hydroxyl-terminated wurtzite ZnO(0001) with bridging OH at a surface density of 5.6 nm⁻², O atom (in ClMoO2; bonded to Mo, and to Zn of the surface) of the adsorbed product of the step O-H* + MoO2Cl2 → O-MoO2Cl* + HCl, 0.92 nm⁻² coverage
functional: r2SCAN ΔSCF on r2SCAN+rVV10 geometries
remark: its lab check passed, but had no case like this; the slab has an unscreened polarization field; the product may have lower forms; less sure, as electrons probably drifted into a level that the hole pulls down
ΔBE_final(O 1s) vs. substrate peak: -0.06 eV

α-quartz SiO2, silicon vacancy neighboring an interstitial hydrogen atom, charge -3, atom: O with 1 Si at 1.54 Å, 1.7 Å from the defect
functional: r2SCAN ΔSCF
remark: such values missed their lab check
ΔEB(O 1s) due to final-state effects (vs. the pristine host): -0.58 eV